First-principles data

Q: What does a learned potential give for amorphous SiO1.085N0.61?
A: The specific mass is 2.584 g/cm³, the atomic density is 77.68 atoms/nm³ and the mean coordination number (CN) of cations is 3.997.